Sr2Ni2As2N [C2/m, No. 12] was studied in DFT-r2SCAN, where its minimum Ni–N interatomic distance equals 1.80 angstrom, its minimum Ni–As interatomic distance equals 2.36 angstrom and its minimum Sr–N interatomic distance equals 2.67 angstrom.